As2Te5 in C2/m was studied in LDA (remark: without LO-TO splitting), where its top optical phonon equals 188 cm⁻¹.